| compound | case | method | remark | s-channel spin population in the atom's projector augmented-wave sphere [electrons] | l = 1 projected spin population in the atom's PAW augmentation sphere [electrons] | spin-up minus spin-down d occupation in the atom's PAW sphere [electrons] |
|---|---|---|---|---|---|---|
| InGaZnO₄ in the amorphous state | In atom (neighbours O at 2.10, 2.11, 2.17 and 2.41 Å; nearest metal Zn at 2.98 Å; 2.06 Å from the defect) with the most spin in its sphere at an O vacancy (charge +1; the missing O was bonded to 2 In and 1 Ga; nearest metals In at 2.1 Å, In at 2.2 Å, Ga at 3.0 Å, In at 3.2 Å and Ga at 3.5 Å) | r²SCAN | a learned potential made the glass; it may ionize in a larger cell; this form is never the stable one in HSE06 | 0.144 | 0.073 | -0.002 |